Task: estimate the HSE06 hybrid DFT result for Sr6FeCoC8 (space group P-1) (on the lattice of Ba6FeCoC8).
Answer: electronic DOS in a window of about ±0.4 eV centered on the Fermi energy 0.276 states/eV per atom, degree of spin polarisation around EF -24.60 % and maximum local spin moment 2.388 μ_B

Q: What does r2SCAN meta-GGA give for In5Sb3S3 (space group Pmm2)?
A: The onset of the high-absorption region (α ≥ 10/μm) is 1.908 eV, the reflectance at 589 nm is 31.81 %, the refractive index at a wavelength of 589 nm is 3.455, the extinction coefficient at 589 nm is 0.648, the refractive index at a wavelength of 193 nm is 1.087 and the extinction coefficient at 193 nm is 1.914.

Q: What does r2SCAN meta-GGA give for V2CoSi2 (space group P4/mbm)?
A: The mass density is 5.748 g/cm3, the average nearest-neighbour interatomic distance is 2.313 Å, the cell length a is 5.766 Å, the lattice parameter c is 3.772 Å and the ⟨d⟩ from the Co site to its 4 NNs is 2.215 Å.

Q: What does PET-OMat-S (machine-learned potential) give for RuAg (space group Pm-3m)?
A: The atomic volume is 16 Å³ per atom.

Task: estimate the PET-OMat-S (machine-learned potential) result for Cu3NbTi2 (space group Amm2).
Answer: atomic volume 15 Å³ per atom

Task: estimate the MACE-MPA-0+D3(BJ) (machine-learned potential) result for ordered In0.5Ga0.5Se (space group P3m1).
Answer: atomic volume 27 Å³ per atom

Q: What does r2SCAN meta-GGA give for Mn2Ba6N6O (space group R-3)?
A: The min. optical phonon freq. at Γ (imag. as negative) is -242.7 1/cm.

Q: What does r2SCAN meta-GGA give for orthorhombic ZrCaO3 (space group Pnma) (+1.6% biaxial strain parallel to (010))?
A: The strain energy Es is 6.826 meV/atom and the average in-plane stress (σxx + σyy)/2 (tensile > 0) is 5.417 GPa.